DFT results

Crystal & Space group & System & Functional & Remark & Result \\
\hline
gas-phase dissociative ionization e⁻ + HfCpH3 → HfCpH2 + H⁺ + 2 e⁻ & - & - & r2SCAN-D4//ωB97X-D3(BJ) & not checked against measurements & thermochemical threshold energy at 0 K 16.86 eV \\
hydroxylated α-Al$_{2}$O$_{3}$(0001) (15.3 bridging OH/nm²) & - & surface O atom (bonded to Al, and to Si of the adsorbate; accepting an H bond from O; 0.3 Å above the adsorbate-free surface's top heavy atom) beside the adsorbed product of the step O-H* + SiCl4 → O-SiCl3* + HCl, adsorbed at an areal density of 0.73/nm² & r2SCAN on r2SCAN+rVV10 geometries & the product may have lower forms & Bader charge of O (ground state) -1.60 e; Bader charge of O (with the core hole, counting its charge) -0.92 e \\
Ti5Si3 & P63/mcm & dissolved Au, rich limits set by the pure elements or spontaneous vacancies, ignoring other compounds & RPBE on r2SCAN geometries & the same calculation in r2SCAN missed its lab check & equilibrium activation energy of diffusion by Ti vacancies, from its most stable site (Ti-rich) 6.62 eV; equilibrium activation energy of diffusion by Ti vacancies, from its most stable site (Si-rich) 3.70 eV \\
gas-phase ligand exchange MoH2Cp2 + Al(C2H5)3 → MoH(C2H5)Cp2 + AlH(C2H5)2 & - & - & ωB97M-V//ωB97X-D3(BJ) & - & Eckart tunneling factor at the highest transition state (100 °C) 1.2; Eckart tunneling factor at the highest transition state (200 °C) 1.1; Eckart tunneling factor at the highest transition state (300 °C) 1.1; Eckart tunneling factor at the highest transition state (400 °C) 1.1 \\
rutile TiO2 with 1 Zn for Ti and 1 W for Ti in 8 formula units & - & lowest arrangement found, stress-free, space group Cm, the ideal rutile cell's axes a ≤ b & DFT (LDA) & not checked against measurements; functionals give different space groups & lattice constant a 4.580 Å; lattice constant b 4.580 Å; lattice constant c 2.943 Å; volume per formula unit 30.86 Å³; largest deviation of a cell angle from 90° 0.7 degrees \\
interstitial H in amorphous In-Ga-Zn oxide (In:Ga:Zn = 1:1:2) & - & 162-atom sample no. 5, Fermi level at the conduction band minimum, against ½H2 & DFT-HSE06 & a learned potential made the glass; not checked against measurements; includes a lasting rearrangement of the glass & formation energy at the most stable site (charge -1, as a hydroxyl beside two trapped electrons) 0.49 eV \\
low-density a-InGaZnO$_{4}$ model with ρ = 4.75 g·cm⁻³ & - & O atom (bonded to 2 In, 1 Ga and 1 Zn at 1.88 to 2.28 Å), defect-free, melt-quenched sample 7 & LAK on r2SCAN geometries & such values missed their lab check; a learned potential made the glass & quadrupole coupling C_Q of ¹⁷O 2.44 MHz \\
random diamond-cubic Si0.333Ge0.667 alloy & - & - & DFT-r2SCAN & - & lattice constant a 5.591 Å; mean Ge-Ge bond length 2.449 Å; mean Ge-Si bond length 2.407 Å; mean Si-Si bond length 2.370 Å \\
alpha-BeO & - & $\mathrm{Zn_{Be}}$ & DD-RSH-CAM & - & distance from the Zn atom to its nearest neighbour, O (charge +2) 1.80 Å; displacement of the Zn atom from the lattice site (charge +2) 0.19 Å; distance from the Zn atom to its nearest neighbour, O (charge +1) 1.84 Å; displacement of the Zn atom from the lattice site (charge +1) 0.19 Å; distance from the Zn atom to its nearest neighbour, O (charge 0) 1.88 Å; displacement of the Zn atom from the lattice site (charge 0) 0.01 Å \\
aqueous [Cu(C3H5NO2S)(H2O)3] & - & square pyramidal, doublet, ligand bound by 1 amine N and 1 thiol S; ligand, in any protonation state: L-cysteinate & ωB97M-V/SMD//B3LYP-D4 with 12 explicit outer waters & - & total intrinsic atomic orbital charge on the outer waters -0.05 e \\
a free-standing (100) film of 5 cation layers cut from non-polar orthorhombic (Pbcn) Hf0.5Zr0.5O2 & - & indexed on a 4.9 × 5.7 × 5.2 Å cell, Hf and Zr in alternate planes, bare & one-shot HSE06 on r2SCAN+rVV10 orbitals and geometries & this method missed its lab check; the k-mesh can miss a band edge & ionisation energy (from the bulk band edge, mean of both faces) 8.68 eV \\
the gas-phase dissociation ZrH3Cl⁺ (rearranged) → ZrH3⁺ + Cl & - & - & ωB97M-V//ωB97X-D3(BJ) & not checked against measurements & dissociation energy at 0 K 4.39 eV \\
gaseous SnO(OH)⁻ & - & singlet, anion of: hydroxooxotin & ωB97X-D3(BJ) & - & harmonic wavenumber (mode 1 of 6 in ascending order) 199 cm-1; harmonic wavenumber (mode 2 of 6 in ascending order) 478 cm-1; harmonic wavenumber (mode 3 of 6 in ascending order) 491 cm-1; harmonic wavenumber (mode 4 of 6 in ascending order) 776 cm-1; harmonic wavenumber (mode 5 of 6 in ascending order) 801 cm-1; harmonic wavenumber (mode 6 of 6 in ascending order) 3826 cm-1 \\
an isolated pair of neutral In and Tl atoms & - & lowest electronic state found, spin-unrestricted & scalar-relativistic ωB97M-V & unlike r2SCAN's & net number of unpaired spins (0.4 Å apart) 0.00 \\
K$_{2}$Cu$_{5}$Te$_{5}$ (potassium copper telluride) & Cmcm & r2SCAN-relaxed structure, a < b < c & DFT-r2SCAN & without dispersion, so weakly bound layers or chains may lie too far apart & ballistic conductance per area (across the (001) plane) 0.0573 ×10¹⁵ S/m²; ballistic conductance per area (across the (100) plane) 0.277 ×10¹⁵ S/m²; ballistic conductance per area (across the (010) plane) 0.0180 ×10¹⁵ S/m²; ballistic conductance per area (across the (110) plane) 0.269 ×10¹⁵ S/m²; ballistic conductance per area (across the (101) plane) 0.272 ×10¹⁵ S/m²; ballistic conductance per area (across the (011) plane) 0.0404 ×10¹⁵ S/m² \\
amorphous HfO2 with 6.7 OH per nm² & - & reaction CF3COOH → O2CCF3* + H*, 1.19 nm² cell & rev-vdW-DF2//r2SCAN+rVV10 & not checked against measurements; one patch of a glass that a learned potential made; other bonds change too & reaction energy (from the separated reactants to the adsorbed products) -1.55 eV \\